## tetragonal Ca4PbTe5 (space group I4/mmm, No. 139)
PET-OMAD-S (machine-learned potential) results
atomic volume: 31.7 Å3/atom

## ZrS2 (space group R-3m)
rev-vdW-DF2 results
calculated minimum direct energy gap: 1.507 eV

## rhombohedral HgZnTe2 (space group R3m, No. 160)
PBEsol+U results
atomic volume: 31.0 Å3/atom

## YSc2AlN4 (space group R-3m), -0.8% biaxial strain in the (10-10) plane
r2SCAN results
remark: without LO-TO splitting
highest phonon wavenumber at q = 0 (without LO–TO splitting): 694 cm-1